Calculated properties

SevenNet-l3i5 (machine-learned potential) predicts that ordered CdSi0.75Ge0.25PAs (P1, #1) has a volume of 24 Å³ per atom. r2SCAN gives CsTiSe2 (C2/c, #15) a volume of 36 Å³ per atom. r2SCAN predicts that ordered PbS0.25Te0.75 (P4/mmm, #123) has a volume of 33 Å³ per atom. PET-OMat-S (machine-learned potential) gives NiPtCu6 (P4/mmm, #123) a volume of 12 Å³ per atom. PET-OMat-S (machine-learned potential) gives Sc2ZrNiCu2AlGa2 (Amm2, #38) a volume of 16 Å³ per atom. r2SCAN+D3(BJ) gives C7NH3Se (P1) a volume of 12 Å³ per atom. r2SCAN+rVV10 gives Ni5AlSe2 (I4/mmm, #139) a volume of 14 Å³ per atom. EAM (force field) predicts that Au6CuAl2 (Fmmm, #69) (remark: doubtful: it relaxed to a cell whose proportions differ from the given one's by over 8%) has a volume of 16 Å³ per atom. PET-OMat-S (machine-learned potential) predicts that V4Mo5 (I4/mmm) has a volume of 15 Å³ per atom. r2SCAN predicts that LaNi2GeN (Cmcm) has a volume of 15 Å³ per atom. GFN1-xTB (tight binding) predicts that Ga3PAs2 (Pm) has a volume of 24 Å³ per atom. PET-MAD-S 1.6 (machine-learned potential) predicts that Ti3Zn2Ga (P4/mmm) has a volume of 15 Å³ per atom.